Simulation summary

α-alumina, W in an interstitial position, total magnetic moment 1 μB for q = +3 and 2 μB for q = +2, metastable configuration at q = +3 by HISS (remark: one charge is never the lowest (negative U); the same atoms are lower as another defect; such values missed their lab check) → vertical emission energy if radiative (electron capture at charge +3) 4.45 eV, vertical photoionization energy (electron release from charge +2) 6.83 eV, vertical emission energy if radiative (hole capture at charge +2) 2.61 eV, vertical photoionization energy (hole release from charge +3) 5.00 eV
α-quartz SiO2 (P3221), Sn on Si's site next to interstitial H, net spin 1 μB at charge 0 and 0 μB at charge -1 by DD-r2SCAN (remark: it has rearranged away from the named sites; such values missed their lab check) → vertical emission energy if radiative (electron capture at charge 0) 2.41 eV, vertical photoionization energy (electron release from charge -1) 5.93 eV, vertical emission energy if radiative (hole capture at charge -1) 4.65 eV, vertical photoionization energy (hole release from charge 0) 8.17 eV
c-boron nitride, C-for-N substitution, overall spin moment 1 μB when the defect charge is 0, 0 μB when it is -1 by DD-r2SCAN (remark: such values missed their lab check) → vertical emission energy if radiative (electron capture at charge 0) 4.25 eV, vertical photoionization energy (hole release from charge 0) 2.43 eV
4H-silicon carbide (P6<sub>3</sub>mc, #186), complex of a C vacancy and a vanadium-for-Si substitution, in the hh configuration (C on h, Si on h), M = 1 μB (q = +2) and 2 μB (q = +1), metastable structure at q = +2 by HSE06 (remark: such energies were too low in their lab check) → vertical emission energy if radiative (electron capture at charge +2) 2.63 eV, vertical photoionization energy (hole release from charge +2) 0.51 eV
wurtzite ZnO (P63mc), Pt on Zn's site, net spin 2 μB at charge +2 and 1 μB at charge +1 by DD-r2SCAN (remark: the spin is unsure; such values missed their lab check) → vertical emission energy if radiative (electron capture at charge +2) 1.20 eV, vertical photoionization energy (electron release from charge +1) 3.11 eV, vertical emission energy if radiative (hole capture at charge +1) 0.24 eV, vertical photoionization energy (hole release from charge +2) 2.15 eV
wurtzite AlN (P63mc), Mn on Al's site, net spin 3 μB at charge +1 and 4 μB at charge 0 by HSE06 (remark: such energies were too low in their lab check) → vertical emission energy if radiative (electron capture at charge +1) 3.43 eV, vertical photoionization energy (electron release from charge 0) 5.00 eV, vertical emission energy if radiative (hole capture at charge 0) 0.59 eV, vertical photoionization energy (hole release from charge +1) 2.16 eV
hexagonal germanium dioxide, N-for-O substitution, overall spin moment 2 μB when the defect charge is +1, 1 μB when it is 0 by r2SCAN (remark: the same atoms are lower as another defect; such energies were too low in their lab check) → vertical emission energy if radiative (electron capture at charge +1) 2.07 eV, vertical photoionization energy (hole release from charge +1) 2.15 eV
beta-silicon nitride, complex of a N vacancy and a C-for-Si substitution, at the N site with 3 Si neighbors (average distance 1.74 Å), spin moment 0 μB in the -1 charge state and 1 μB in the -2 charge state, with the -1 charge state in a metastable structure by r2SCAN (remark: such energies were too low in their lab check) → vertical emission energy if radiative (electron capture at charge -1) 1.02 eV, vertical photoionization energy (electron release from charge -2) 2.64 eV, vertical emission energy if radiative (hole capture at charge -2) 2.35 eV, vertical photoionization energy (hole release from charge -1) 3.97 eV
monoclinic hafnium oxide (P2<sub>1</sub>/c, #14), complex of an O vacancy and a Lu-for-Hf substitution, at the O site with 3 Hf neighbors (average distance 2.08 Å), spin moment 0 μB in the +1 charge state and 1 μB in the 0 charge state, with the 0 charge state in a metastable structure by HSE06 (remark: the host also self-traps holes; such energies were too low in their lab check) → vertical emission energy if radiative (hole capture at charge 0) 2.66 eV, vertical photoionization energy (hole release from charge +1) 5.28 eV
bixbyite indium oxide (Ia-3, #206), complex of an O vacancy and a Hf-for-In substitution, In site, CN = 6 (O), d<sub>avg</sub> = 2.19 Å, M = 1 μB (q = +2), 0 μB (q = +1) by DD-r2SCAN (remark: the pair isn't bound at some charges; the host also self-traps holes; such values missed their lab check) → vertical emission energy if radiative (hole capture at charge +1) 2.05 eV
cubic diamond (carbon), substitutional Mg, overall spin moment 1 μB when the defect charge is -1, 0 μB when it is -2 by HISS (remark: such values missed their lab check) → vertical emission energy if radiative (electron capture at charge -1) 2.57 eV, vertical photoionization energy (electron release from charge -2) 2.93 eV, vertical emission energy if radiative (hole capture at charge -2) 3.09 eV, vertical photoionization energy (hole release from charge -1) 3.45 eV
alpha-calcium fluoride, Na-for-Ca substitution, overall spin moment 2 μB when the defect charge is +1, 1 μB when it is 0 by HISS (remark: such values missed their lab check) → vertical emission energy if radiative (electron capture at charge +1) 5.86 eV, vertical photoionization energy (hole release from charge +1) 4.74 eV
cuprite (cuprous oxide), N-for-O substitution, overall spin moment 1 μB when the defect charge is 0, 0 μB when it is -1 by DD-r2SCAN (remark: such values missed their lab check) → vertical emission energy if radiative (electron capture at charge 0) 1.33 eV, vertical photoionization energy (electron release from charge -1) 1.48 eV, vertical emission energy if radiative (hole capture at charge -1) 0.66 eV, vertical photoionization energy (hole release from charge 0) 0.81 eV
zinc-blende indium phosphide, In-on-P antisite defect, overall spin moment 2 μB when the defect charge is 0, 1 μB when it is -1 by DD-r2SCAN (remark: such values missed their lab check) → vertical emission energy if radiative (electron capture at charge 0) 0.20 eV, vertical photoionization energy (electron release from charge -1) 0.69 eV, vertical emission energy if radiative (hole capture at charge -1) 0.79 eV, vertical photoionization energy (hole release from charge 0) 1.28 eV
monoclinic zirconia (P2<sub>1</sub>/c, #14), C in an interstitial position, total magnetic moment 1 μB for q = -1 and 0 μB for q = -2, metastable configuration at q = -2 by HSE06 (remark: one charge is never the lowest (negative U); the host also self-traps holes; such energies were too low in their lab check) → vertical emission energy if radiative (hole capture at charge -2) 2.51 eV, vertical photoionization energy (hole release from charge -1) 4.85 eV
hexagonal La2O3 (P-3m1), C on La's site, net spin 1 μB at charge -2 and 2 μB at charge -3, in a metastable form at charge -3 by DD-r2SCAN (remark: it has rearranged away from the named sites; one charge is never the lowest (negative U); the same atoms are lower as another defect; the host also self-traps holes; such values missed their lab check) → vertical emission energy if radiative (hole capture at charge -3) 4.26 eV
wurtzite GaN (P63mc), B on Ga's site next to Be on Ga's site, net spin 1 μB at charge 0 and 0 μB at charge -1 by HISS (remark: the pair isn't bound at some charges; such values missed their lab check) → vertical emission energy if radiative (electron capture at charge 0) 1.55 eV, vertical photoionization energy (hole release from charge 0) 2.51 eV
IGZO (P2/m, #10), complex of an In vacancy and a Si-for-Ga substitution, ordered-cation cell, In site, coordination number 6 (O), d<sub>avg</sub> = 2.19 Å, M = 2 μB (q = +2), M = 1 μB (q = +1) by r2SCAN (remark: the same atoms are lower as another defect; such energies were too low in their lab check) → vertical emission energy if radiative (electron capture at charge +2) 0.10 eV, vertical photoionization energy (hole release from charge +2) 1.69 eV
diamond cubic silicon (Fd-3m, #227), complex of substitutional Pt and substitutional Bi, total magnetic moment 1 μB for q = 0 and 0 μB for q = -1, metastable configuration at q = -1 by DD-r2SCAN (remark: the spin is unsure; such values missed their lab check) → vertical emission energy if radiative (electron capture at charge 0) 0.20 eV, vertical photoionization energy (electron release from charge -1) 0.34 eV, vertical emission energy if radiative (hole capture at charge -1) 0.80 eV, vertical photoionization energy (hole release from charge 0) 0.95 eV
zircon-type hafnium silicate, Mn-for-Hf substitution, overall spin moment 3 μB when the defect charge is 0, 4 μB when it is -1 by DD-r2SCAN (remark: such values missed their lab check) → vertical emission energy if radiative (electron capture at charge 0) 5.46 eV, vertical photoionization energy (electron release from charge -1) 8.11 eV, vertical emission energy if radiative (hole capture at charge -1) 0.48 eV, vertical photoionization energy (hole release from charge 0) 3.12 eV
rutile (titanium dioxide), Fe-for-Ti substitution, overall spin moment 4 μB when the defect charge is +2, 3 μB when it is +1 by HSE06 (remark: one charge is never the lowest (negative U); the spin is unsure; depends on the cell's size; such energies were too low in their lab check) → vertical emission energy if radiative (electron capture at charge +2) 2.05 eV